We ran PET-MAD-S 1.6 (machine-learned potential) on NbRhAs (Pnma) and found that its elastic Debye temperature is 334.1 K.

When Sc2SbSe (C2/m) is calculated with DFT-PBEsol, the elastic Debye temperature is 340.1 K.